Calculated properties

Within PET-MAD-S 1.6 (machine-learned potential), trigonal Mg2PbH6 (space group P-31m) is found to have a lowest Γ-point phonon frequency excluding acoustic modes (imaginary reported as negative) of 91.51 1/cm.
Within DFT-PBEsol, rhombohedral CuInSn (space group R-3m) is found to have a lowest Γ-point phonon frequency excluding acoustic modes (imaginary reported as negative) of 44.86 1/cm.
trigonal BiGaSO6 (space group P312) was studied in PET-OMAD-S+D3(BJ) (machine-learned potential), where its lowest Γ-point phonon frequency excluding acoustic modes (imaginary reported as negative) equals 96.35 1/cm.
Within SevenNet-0 (machine-learned potential), tetragonal Ba2CuCl6 (space group I4/mmm) is found to have a lowest Γ-point phonon frequency excluding acoustic modes (imaginary reported as negative) of 19.35 1/cm.